Calculated properties

When Rb2LiSc(BO3)2 [P-3m1] is calculated with DFT-HSE06, the net magnetic moment μ is 0.00 Bohr magnetons per atom.